Calculated properties

A Si dopant on a C site in Sc4C2SSe (space group P-6m2) (substitution level 1/8) was studied in HSE06, where its density of states N(E) averaged over approximately E_F ± 0.4 eV equals 0.053 states/eV per atom.
Sc2IrNi2Pt (space group C2/m) was studied in r²SCAN, where its density of states N(E) averaged over approximately E_F ± 0.4 eV equals 0.838 states/eV per atom, its G_VRH equals 75.00 GPa, its polycrystalline Young's modulus (Hill) equals 198.5 GPa, its VRH Poisson's ratio equals 0.324, its polycrystalline longitudinal sound velocity equals 5.139 km/s and its transverse acoustic velocity v_T in polycrystalline form equals 2.625 km/s.